DFT results

Task: estimate the r2SCAN+rVV10 result for K2(SeH)Br (P21/m).
Answer: magnetic moment 0.00 μB/atom

Task: estimate the r²SCAN result for Pd12PtCu6 (R-3).
Answer: magnetic moment 0.00 μB/atom

Task: estimate the r²SCAN result for Ga3LaMgO7 (Cmm2).
Answer: magnetic moment 0.00 μB/atom

Q: What does r2SCAN+rVV10 give for Ba15CrP48 (P1) (remark: the magnetic order is undecided)?
A: The magnetic moment is 0.06 μB/atom.

Task: estimate the HSE result for LiN3Si2 (Cmc21).
Answer: magnetic moment 0.00 μB/atom

Task: estimate the r²SCAN result for Ag18N6O18PdSe5 (P1).
Answer: magnetic moment 0.04 μB/atom

Task: estimate the r²SCAN result for Al2Mo (C2/c).
Answer: magnetic moment 0.00 μB/atom

Q: What does HSE give for O32RuTi7V16 (I222) (remark: the magnetic order is undecided)?
A: The magnetic moment is 0.07 μB/atom.

Q: What does r2SCAN+rVV10 give for thortveitite (O7Sc2Si2) (C2/m)?
A: The magnetic moment is 0.00 μB/atom.

Q: What does r²SCAN give for Fe5Pd7 (C2/m)?
A: The magnetic moment is 1.48 μB/atom.

Task: estimate the r2SCAN+rVV10 result for O10Pr3Re2 (C2/m) (remark: 4f moments left out).
Answer: magnetic moment 0.00 μB/atom

Q: What does r2SCAN+rVV10 give for CsNaSe (P4/nmm)?
A: The magnetic moment is 0.00 μB/atom.

Q: What does r2SCANh give for BaPdS2 (Cmcm)?
A: The magnetic moment is 0.00 μB/atom.

Task: estimate the r2SCAN+rVV10 result for CsDyHgTe3 (Cmcm) (remark: 4f moments left out).
Answer: magnetic moment 0.00 μB/atom

Task: estimate the r2SCAN+rVV10 result for As8Ga31Sb24W (Cm) (remark: the magnetic order is undecided).
Answer: magnetic moment 0.02 μB/atom

Q: What does r²SCAN give for LiN2Nb (Pnma)?
A: The magnetic moment is 0.00 μB/atom.

Q: What does r²SCAN give for N5OZr6 (Cmc21)?
A: The magnetic moment is 0.00 μB/atom.

Q: What does r²SCAN give for GaLa2NiSi2 (Imm2)?
A: The magnetic moment is 0.00 μB/atom.

Q: What does r2SCAN+rVV10 give for ClCrCsO3 (P21/c)?
A: The magnetic moment is 0.00 μB/atom.

Task: estimate the HSEsol result for AgZn2BO4 (I-42m).
Answer: magnetic moment 0.00 μB/atom

Task: estimate the r2SCAN+rVV10 result for As2Zn (P-3m1).
Answer: magnetic moment 0.00 μB/atom

Task: estimate the HSE06+D3 result for Br23ClH32N8Te4 (P4mm).
Answer: magnetic moment 0.00 μB/atom

Q: What does r²SCAN give for Sc6Cu2Ga (Immm) (remark: the magnetic order is undecided)?
A: The magnetic moment is 0.04 μB/atom.

Q: What does r²SCAN give for HoRhZn (Pnma) (remark: 4f moments left out)?
A: The magnetic moment is 0.00 μB/atom.